Computed values

[r²SCAN+rVV10] rhombohedral Sc2SeTe2 [#166], [1-100]–[11-20] shear strain: +1.5%: lowest optical phonon frequency at Γ (imaginary shown as negative) = 53.64 cm⁻¹